Calculated properties

crystal  symmetry  system  method  remark  result
ruthenium metal (Ru)  P63/mmc  unsupported (11-20) film with a thickness of 0.68 nm, made, 5 atomic layers, with 5 Cl atoms/nm² adsorbed in an ordered layer on the top face, 300 K, current along [1-100]  PBEsol on rescaled r²SCAN geometries  not checked against measurements; functionals differ widely on its moments  ballistic conductance per width G/W at -0.2 eV relative to the Fermi level 6.62 G₀/nm; ballistic conductance per width G/W at -0.1 eV relative to the Fermi level 6.41 G₀/nm; ballistic conductance per width G/W at +0.1 eV relative to the Fermi level 6.07 G₀/nm; ballistic conductance per width G/W at +0.2 eV relative to the Fermi level 6.50 G₀/nm
titanium disilicide (TiSi2)  Cmcm  chromium-for-titanium substitution (Cr_Ti)  optB86b-vdW on r²SCAN geometries  not checked against measurements  heat of solution of chromium (references: bulk Cr and bulk Ti) 2.04 eV
loss of one H atom from adsorbed HCOOH to the Mo(110) surface, leaving COOH* and H*, at a CO precoverage of 7.1 per nm²  -  1.12 nm² cell  r²SCAN+rVV10//rev-vdW-DF2  the same calculation in rev-vdW-DF2 missed its lab check on clean surfaces' barriers; the barrier may be too high, as the path starts above the reactants' lowest state; any barrier to entering the layer is left out  transition-state energy referenced to the vapor-phase reactant -1.16 eV
YAl3N4  Cm  Pb on Y's site, an ordered alloy, with the pure elements as reservoirs  rev-vdW-DF2 with HSE06 band edges  not checked against measurements  ΔHf (EF = E_VBM + Eg/2) 4.34 eV; equilibrium charge state for a mid-gap Fermi level 1 e
β-gallia  -  zirconium–oxygen complex (Zr_Ga–O_i), charge -1, on the Ga site with 6 O at 1.94 to 2.07 Å, atom: Ga with 5 O at 1.89 to 1.91 Å, 1.9 Å from the defect  HSE06 ΔSCF on r²SCAN geometries  such values missed their lab check, which had only other elements  Ga 2p BE shift referenced to the same crystallographic site in the pristine host -0.96 eV; Ga 2p BE shift referenced to the mean over Ga sites in the pristine host -0.92 eV
supported Rh cluster of 6 atoms on α-SiO2(101) (cristobalite) with 4.9 single SiOH/nm²  -  lowest form found, unreacted with the surface  PBEsol  the same calculation in r2SCAN+rVV10 missed its lab check; may include a change of the surface itself; the intact adatom is only metastable  energy released per atom when isolated adatoms aggregate into the cluster (positive if exothermic) 2.07 eV
F on O's site in amorphous In-Ga oxide (In:Ga = 1:1)  -  at an O site originally bonded to In at 2.05 Å, In at 2.06 Å, In at 2.09 Å  r²SCAN  a learned potential made the glass; not checked against measurements; one site in one model  Fermi level, counted upwards from the conduction band minimum, at which the ion takes two electrons and parts into a neutral O vacancy and a distant ion (charge +1) 0.57 eV
single Mn atom adsorbed on Pd(111)  -  -  PBEsol  the same calculation in r2SCAN+rVV10 missed its lab check on barriers  surface migration energy by the hopping mechanism, easiest direction 0.102 eV